aqueous [WF$_3$(OH)(H$_2$O)$_2$] complex, octahedral, triplet / B3LYP-D4/C-PCM with no outer waters / O-H bond length of the most positive H: 0.973 Å / zero-point energy: 179.4 kJ/mol / coordination number of W: 6
aqueous [Ge(H$_2$PO$_4$)(OH)(H$_2$O)] complex, trigonal pyramidal, singlet, ligand bound by 1 phosphoryl O, protonated at phosphoryl O ×2; ligand, in any protonation state: phosphate / B3LYP-D4/C-PCM with no outer waters / O-H bond length of the most positive H: 0.973 Å / zero-point energy: 200.3 kJ/mol / coordination number of Ge: 3